Simulation summary

Calculations on an O vacancy decorated with NH near the interface of amorphous Al₂O₃ on amorphous InGaZnO₄ (z = 0.6 Å into amorphous Al₂O₃, with z = 0 at interface 1) with HISS (remark: one site in one model; a lower structure may be missing; the passivant doesn't stay bonded at the defect; not checked against measurements) yield an EB vs. free NH radical, positive if bound, constant charge +2 of 0.47 eV, a binding energy EB relative to the NH radical in vacuum (electron chemical potential at the VBM of amorphous InGaZnO₄, positive means bound) of 0.47 eV, a binding energy relative to an isolated NH radical (positive if bound) with the Fermi level at midgap of amorphous InGaZnO₄ of 0.80 eV and a NH binding energy Eb (vs. free radical, EF at the a-InGaZnO₄ CBM, positive = bound) of 4.36 eV.

With r²SCAN, we obtain for an O vacancy decorated with NH near the interface of amorphous HfO₂ on amorphous In₂O₃ (z = 2.0 Å into amorphous HfO₂, with z = 0 at interface 1) (remark: one site in one model; a lower structure may be missing; not checked against measurements) a NH binding energy Eb (vs. free radical, EF at the a-In₂O₃ CBM, positive = bound) of 2.63 eV.

Calculations on a near-interfacial (V_O + NH) defect in a-SiO₂/a-InGaZnO₄ heterostructure model 2 (z = 0.5 Å into amorphous InGaZnO₄, with z = 0 at interface 1) with HSE06 (remark: one site in one model; includes a wider rearrangement of the stack; not checked against measurements) yield an EB vs. free NH radical, positive if bound, constant charge +1 of 4.24 eV and an EB vs. free NH radical, positive if bound, constant charge 0 of 5.57 eV.

Calculations on an O vacancy decorated with NH near the interface of amorphous HfO₂ on amorphous In₃GaZn₂O₈ (z = 0.5 Å into amorphous In₃GaZn₂O₈, with z = 0 at interface 1) with HISS (remark: one site in one model; a lower structure may be missing; the passivant doesn't stay bonded at the defect; includes a wider rearrangement of the stack; not checked against measurements) yield an EB vs. free NH radical, positive if bound, constant charge +2 of 2.62 eV and a binding energy EB relative to the NH radical in vacuum (electron chemical potential at the VBM of amorphous In₃GaZn₂O₈, positive means bound) of 5.99 eV.

Calculations on an O vacancy decorated with NH near the interface of amorphous HfO₂ on amorphous InGa₃Zn₂O₈ (z = 0.7 Å into amorphous InGa₃Zn₂O₈, with z = 0 at interface 1) with HSE06 (remark: one site in one model; a nearby site is lower; a lower state of another sort isn't counted; a lower structure may be missing; the passivant doesn't stay bonded at the defect; includes a wider rearrangement of the stack; not checked against measurements) yield a binding energy EB relative to the NH radical in vacuum (electron chemical potential at the VBM of amorphous InGa₃Zn₂O₈, positive means bound) of 6.65 eV and a binding energy relative to an isolated NH radical (positive if bound) with the Fermi level at midgap of amorphous InGa₃Zn₂O₈ of 3.79 eV.

With HSE06, we obtain for an O vacancy decorated with NH near the interface of amorphous Al₂O₃ on amorphous InGa₃Zn₂O₈ (z = 0.7 Å into amorphous Al₂O₃, with z = 0 at interface 1) (remark: one site in one model; includes a wider rearrangement of the stack; not checked against measurements) an EB vs. free NH radical, positive if bound, constant charge +1 of 4.10 eV and an EB vs. free NH radical, positive if bound, constant charge 0 of 7.04 eV.